We ran r2SCAN+SOC on Ge2 Hf2 Mo1 [P4/mbm, no. 127] and found that its E_form is -0.7 eV atom⁻¹.
When C2 Ge1 Hf3 [P6_3/mmc, no. 194] is calculated with PET-MAD-S 1.6 (machine-learned potential), the E_form is -1.0 eV atom⁻¹.